* Si: silicon with 3 Si removed, in charge state −1, structure 8b6628: PBEsol ΔE vs. initial structure 0.00 eV
* HfO2: monoclinic HfO2 with 1 N and 1 O added, in charge state −1, structure a1f91e: r²SCAN ΔE vs. initial structure -2.39 eV